DFT results

Crystal; Space group; System; Theory; Remark; Result; experiment
Al4Sb2AsP; P-42m; -; DFT (PBEsol); -; "density ρ 3.773 g/cm³; ⟨d_NN⟩ 2.483 Å; lattice parameter a 5.856 Å; lattice parameter c 5.869 Å; average bond length from As to its 4 closest atoms 2.495 Å; average bond length from Sb to its 4 closest atoms 2.620 Å"; -
(010)-oriented MoWGeSi3 surface; Amm2; 4.6 Å thin film; DFT (LDA); -; work function 4.56 eV; -
(110)-oriented SiO2 surface; C222_1; 13.0 Å thin film; DFT (PBE); -; conduction band minimum below the vacuum level 4.51 eV; SiO2 (amorphous): electron affinity = 0.9 eV (300 K, approximate)
(001)-oriented orthorhombic PtSi surface; Pnma; 11.8 Å thin film; DFT (PBEsol); -; work function 4.76 eV; PtSi (Pnma): work function = 5.4 eV (approximate mid-value of reported values)
Cd5SSe2Te2; R3m; -; PET-OMAD-S+D3(BJ) (machine-learned potential); without LO-TO splitting; highest-frequency Γ mode without LO–TO splitting 282 cm^-1; -
(001)-oriented PtMo surface; Pmma; 4.9 Å thin film; MACE-MPA-0 (machine-learned potential); -; γ_surf 1.98 J/m²; -
ilmenite TiNiO3; R-3; In atom occupying a Ti lattice site (In_Ti), 1 in every 8 substituted; DFT (PBEsol); doubtful; net μ_spin per cell 15 Bohr magnetons; -
MoReS3Se; Pm; -; DFT (LDA); doubtful: it includes the strain energy of another functional's geometry; formation energy per atom -0.73 eV per atom; -
Ge5SiN8; R-3m; C atom occupying a N lattice site (C_N) (next to 4 Ge), 1 in every 16 substituted; MACE-MPA-0 (machine-learned potential); -; energy of substitution 2.48 eV; -
(10-10)-oriented 4H-SiC surface; -; H-passivated thin film, t = 10.7 Å; HSE03; -; valence band maximum below the vacuum level 5.49 eV; -
(110)-oriented chalcopyrite InLiSe2 surface; -; 8.4 Å thin film; DFT (PBEsol); -; conduction band minimum below the vacuum level 4.17 eV; -
(001)-oriented cubic RbBH4 surface; F-43m; 17.4 Å thin film; hybrid DFT (HSE06); -; conduction band minimum below the vacuum level 0.76 eV; -